Simulation summary

niobium (P63/mmc, #194), (10-10) surface plane, 14.1 Å thick film by DFT-r2SCAN => density of states within about 0.2 eV of the Fermi level 0.990 states/eV per atom
TiAg2 (P6/mmm, #191), (10-11) surface plane, 8.9 Å thick film by DFT-r2SCAN => calculated band gap 0.00 eV
NbFeNiGa (I-4m2, #119) by DFT-r2SCAN => volume 12.9 Å³ per atom
GaAlS2Se (Cm, #8), neutral point defect Ga_Al, relative to the pure elements, supercell of 30 atoms by DFT-HSE06 (remark: doubtful: it includes the strain energy of another functional's geometry) => defect formation energy 0.93 eV
In3GaAl3P7 (Imm2, #44), point defect Cd_In (site 1 of 3), 1/6 substitution by DFT-HSE06 => calculated widest gap near the Fermi level 1.769 eV, calculated gap between filled and empty levels 0.000 eV
CaSc2MoO6 (R3), Cl substituting for O (4-fold site), 1 in 24 by DFT-r2SCAN => lattice constant a 5.437 Å, lattice constant c 14.65 Å, mean distance from the doped site to its 4 nearest neighbours 2.489 Å
MgYRh (P-62m, #189) by PET-OMAD-S (machine-learned potential) => lowest optical phonon at the zone centre (negative if imaginary) 97.74 cm⁻¹
PtZn7 (Fm-3m, #225) by HISS => density of states within about 0.4 eV of the Fermi level 0.198 states/eV per atom
Nb6Mo5Ru (Immm, #71), (0 0 1) surface plane, 13.5 Å thick film by DFT-r2SCAN => work function 4.50 eV
In2GaAl2As5 (Imm2, #44), (0 1 0) surface plane, 8.3 Å thick film by DFT-r2SCAN => ionization potential 5.28 eV
MoReS3Te (Pmn21, #31) by r2SCAN+D3(BJ) => density of states within about 0.4 eV of the Fermi level 0.574 states/eV per atom
Ag6InGa8 (R-3, #148), neutral point defect Va_Ga (9-fold site), relative to the pure elements, supercell of 30 atoms by DFT-PBEsol (remark: doubtful) => defect formation energy 0.51 eV
Ba3Au3Ag2 (Cmcm, #63), (0 1 0) surface plane, 11.6 Å thick film by DFT-HSE06 (remark: doubtful: it includes the strain energy of another functional's geometry) => surface energy 0.41 J/m²
Ta4MoSi3C8 (P3m1, #156), neutral point defect Va_C (site 1 of 8), relative to the pure elements, supercell of 48 atoms by PET-OMat-S (machine-learned potential) => defect formation energy 1.65 eV
Nb4W2SiGe3 (Amm2) by DFT-PBEsol => energy of formation -0.35 eV per atom
Mn3GaN (R-3m), O substituting for N, 1 in 7 by DFT-PBEsol (remark: doubtful: the average over energy may be far from the value at the Fermi level itself, and can even change the other way) => density of states within about 0.4 eV of the Fermi level 0.779 states/eV per atom, spin polarisation near the Fermi level -11.58 %
Sc3Ru2Pt, (101) film, approx. thickness: 12 Å, orientation: {310} (parent cubic basis), substitution: Rh for outermost Ru by DFT-PBEsol => work function 3.40 eV
MnFeAl2 (Fm-3m), (110) surface, 4.1 Å film by optPBE-vdW => surface energy 1.69 J/m²
TiNbCo6 (Fm-3m), Hf substituting for Ti, 1 in 4 by DFT-HSE06 => density of states within about 0.4 eV of the Fermi level 0.310 states/eV per atom
Ti3Ru2Pt (P4/mmm, #123), (1 1 0) surface plane, 8.8 Å thick film by vdW-DF2 => work function 4.61 eV
In2PAs (Pca21), (100) surface, 10.9 Å film by PET-OMat-S (machine-learned potential) => surface energy 0.39 J/m²
Ge2SbSe3 (P21/m) by vdW-DF-cx => calculated band gap 0.00 eV
MgNi2In, (10-10) film, about 11 Å thick (on the ordered crystal's own axes), with Ga for the outermost In by DFT-r2SCAN => density of states within about 0.2 eV of the Fermi level 0.707 states/eV per atom
FeRh4Si2 (R-3m), (10-11) surface, 10.4 Å film by vdW-DF-C09 => net moment 0.59 μB per atom